Simulation summary

Within DFT (PBE), the (010) surface of Ga4AlAs5 [Cm] (4.1 Å film) is found to have a CBM depth below vacuum of 3.68 eV.
Within DFT (PBE), a (100)-oriented monoclinic ordered Ge0.25Si0.75 surface [P2/m] (19.2 Å layer with hydrogen surface passivation) is found to have a CBM depth below vacuum of 3.89 eV.
a (110)-oriented cubic Cs2ScInF6 surface [Fm-3m] (6.7 Å thick film) was studied in DFT (PBE), where its CBM depth below vacuum equals 1.53 eV.
a (11-20)-oriented rhombohedral Al2NP surface [R3m] (5.2 Å thick film) was studied in DFT (PBEsol), where its CBM depth below vacuum equals 4.44 eV.
Within DFT (PBEsol), the (100) surface of SrCu2O3 [Cmmm] (3.9 Å film) is found to have a CBM depth below vacuum of 4.51 eV.
a (11-20)-oriented rhombohedral Al4C3 surface [R-3m] (8.3 Å thick film) was studied in DFT (PBEsol), where its CBM depth below vacuum equals 3.86 eV.
When HfO2 (phase not stated) is measured, the electron affinity is 2.7 eV. Within PW91, a (100)-oriented tetragonal HfO2 surface [P42/nmc] (21.6 Å thick film) is found to have a CBM depth below vacuum of 2.25 eV.
A 2D sheet of monoclinic ordered InSe0.5S0.5 [C2/m] (thickness 1 layer) was studied in PBE0@PBE, where its CBM depth below vacuum equals 3.10 eV.
Within PBE+rVV10L, a sheet of HfZrS4 [C2/m] (2 layers) is found to have a CBM depth below vacuum of 5.33 eV.
A 2D sheet of ordered Sn0.5Ge0.5C was studied in DFT (PBE), where its CBM depth below vacuum equals 2.84 eV.
Within LAK, a (100)-oriented tetragonal ordered AlAs0.4Sb0.6 surface [I-4m2] (4.2 Å thick film) is found to have a CBM depth below vacuum of 3.57 eV.
a (010)-oriented monoclinic CdBiS2Br surface [C2/m] (8.0 Å thick film) was studied in DFT-LDA, where its CBM depth below vacuum equals 4.59 eV.
a (110)-oriented γ-CuBr surface (8.1 Å thick film) was studied in DFT-LDA (remark: doubtful: this method may have relaxed the cell to another structure than the given one), where its CBM depth below vacuum equals 4.12 eV.
a (11-20)-oriented wurtzite MgTe surface (9.1 Å thick film) was studied in DFT (PBEsol), where its CBM depth below vacuum equals 3.27 eV.
A neutral Bi-on-Sb antisite in a sheet of SnBiSbTe4 (28-atom cell) was studied in DFT (PBEsol), where its CBM depth below vacuum equals 4.33 eV.
Within r2SCAN meta-GGA, a sheet of Mo2Se3Te (remark: doubtful) is found to have a CBM depth below vacuum of 3.75 eV.